orthorhombic BaSr5Ti4O14 (space group Cmmm) | GGA-PBEsol | energy of mixing ΔE_mix (reference states: Sr3Ti2O7 and Ba3Ti2O7, both in space group I4/mmm) 1.688 meV atom⁻¹ | mh* (harmonic average over directions) 1.287 mₑ